Simulation summary

gaseous In(vinyl)3, name: trivinylindium by ωB97M-V//ωB97X-D3(BJ) → In 5p character of the excess-electron orbital in the relaxed anion 53 %, C 2p character of the excess-electron orbital in the relaxed anion 18 %, In 5s character of the excess-electron orbital in the relaxed anion 18 %, excess-electron orbital weight outside the occupied free-atom shells (relaxed anion) 6 %, root-mean-square orbital radius r_rms of the excess electron (relaxed anion) 2.3 angstrom
gaseous InH2(NiPr2), name: (diisopropylamido)dihydridoindium by ωB97M-V//ωB97X-D3(BJ) → In 5p character of the excess-electron orbital in the relaxed anion 57 %, In 5s character of the excess-electron orbital in the relaxed anion 16 %, H 1s character of the excess-electron orbital in the relaxed anion 10 %, N 2p character of the excess-electron orbital in the relaxed anion 10 %, excess-electron orbital weight outside the occupied free-atom shells (relaxed anion) 4 %, root-mean-square orbital radius r_rms of the excess electron (relaxed anion) 2.2 angstrom
gaseous In(NHMe), name: (methylamido)indium by ωB97M-V//ωB97X-D3(BJ) (remark: more diffuse functions might bind the anion more) → In 5p character of the excess-electron orbital in the relaxed anion 98 %, root-mean-square orbital radius r_rms of the excess electron (relaxed anion) 3.1 angstrom
gaseous InH2(NMe2), name: (dimethylamido)dihydridoindium by ωB97M-V//ωB97X-D3(BJ) → In 5p character of the excess-electron orbital in the relaxed anion 60 %, In 5s character of the excess-electron orbital in the relaxed anion 16 %, H 1s character of the excess-electron orbital in the relaxed anion 10 %, N 2p character of the excess-electron orbital in the relaxed anion 9 %, excess-electron orbital weight outside the occupied free-atom shells (relaxed anion) 5 %, root-mean-square orbital radius r_rms of the excess electron (relaxed anion) 2.3 angstrom
gaseous InMe2(SiH3), name: dimethyl(silyl)indium by ωB97M-V//ωB97X-D3(BJ) → In 5p character of the excess-electron orbital in the relaxed anion 55 %, In 5s character of the excess-electron orbital in the relaxed anion 17 %, H 1s character of the excess-electron orbital in the relaxed anion 8 %, C 2p character of the excess-electron orbital in the relaxed anion 5 %, excess-electron orbital weight outside the occupied free-atom shells (relaxed anion) 9 %, root-mean-square orbital radius r_rms of the excess electron (relaxed anion) 2.3 angstrom
gaseous In(AsH3), name: (arsine)indium by ωB97M-V//ωB97X-D3(BJ) → In 5p character of the excess-electron orbital in the relaxed anion 88 %, H 1s character of the excess-electron orbital in the relaxed anion 6 %, root-mean-square orbital radius r_rms of the excess electron (relaxed anion) 2.7 angstrom
gaseous InH(NEtMe), name: (ethylmethylamido)hydridoindium by ωB97M-V//ωB97X-D3(BJ) → In 5p character of the excess-electron orbital in the relaxed anion 44 %, In 5s character of the excess-electron orbital in the relaxed anion 31 %, H 1s character of the excess-electron orbital in the relaxed anion 17 %, root-mean-square orbital radius r_rms of the excess electron (relaxed anion) 2.1 angstrom